Simulation summary

When ZrCdSi2O7 (#5) (-4.5% strain applied along the [100] axis) is calculated with BEEF-vdW, the calculated bandgap energy is 4.04 eV.

We ran LDA on Fe2CrMgB4 (#47) and found that its electronic DOS in a window of about ±0.2 eV centered on the Fermi energy is 0.437 states/eV per atom, its DOS spin polarization near E_F is 6.41 % and its largest local magnetic moment (spin contribution) is 0.961 Bohr magnetons.